First-principles data

According to hybrid DFT (HSE06), NaYSiO4 (Pnma, No. 62) has a formation energy from the elements of -3.09 eV/atom.
According to DFT (r2SCAN), La6Cu5Sb8(120) (P2221, No. 17) has a specific surface energy of 0.93 J m-2.
At the DFT (r2SCAN) level, Lu7NbSn16 (P-1) shows a mean atomic volume of 24.5 Å³/atom.
At the r²SCAN+rVV10 level, Na3In2AlTe6 (I-42d) shows a magnetization M of 0.00 Bohr magnetons per atom.
According to DFT (r2SCAN), pyrochlore In2Si2O7 has a crystal density of 6.30 g/cm³, an E_hull (compound itself excluded from the hull) of 113 meV atom⁻¹ and an E_coh per atom of 5.49 eV/atom. Measurements on In2Si2O7 (C2/m) find a density of 5112 kg/m³.
According to DFT (r2SCAN), ReGe2 (C2/m) has a shear modulus of 104 GPa and a Young's modulus of 259 GPa.
At the DFT (r2SCAN) level, BaPb2Ti2O7 (Imm2, No. 44) shows a magnetization M of 0.00 Bohr magnetons per atom.
At the DFT (r2SCAN) level, Sc2ZrS4 (I4/mmm, No. 139) shows a crystal density of 3.75 g/cm³, an E_hull (compound itself excluded from the hull) of 53 meV atom⁻¹, an E_coh per atom of 5.70 eV/atom and a DOS(EF) of 0.40 per eV per atom.
At the DFT (r2SCAN) level, Pd5Pt4Bi(112) (I4/mmm, No. 139) shows a workfunction of 4.76 eV.
According to DFT (r2SCAN), Ba3IF5 (P4/nmm, No. 129) has a magnetization M of 0.00 Bohr magnetons per atom.
At the DFT (r2SCAN) level, GaAlSb2(11-26) (R3m, No. 160) shows a specific surface energy of 0.70 J m-2.
At the HSE06, as a correction to r²SCAN+rVV10 level, B1 NaH(100) (against: Si) shows an E_vac − E_VBM (HSE06) of 4.99 eV and an electron affinity (EA) from the HSE06 hybrid functional of 0.09 eV.